First-principles data

K₃TeF (space group Pm3̄m, #221) was studied in r²SCAN+rVV10, where its formation energy equals -1.97 eV atom⁻¹.

ordered Mg₀.₂₅Zn₀.₇₅O (space group P6₃mc, #186) was studied in r²SCAN, where its formation energy equals -1.95 eV atom⁻¹.

Sc2Mg7 (space group R3m) was studied in r²SCAN, where its formation energy equals -0.01 eV atom⁻¹.

α-Sr3(PO4)2 (space group R-3m) was studied in HSE, where its formation energy equals -3.01 eV atom⁻¹. Experimentally, it has a formation enthalpy of -985.4 kcal/mol (298 K).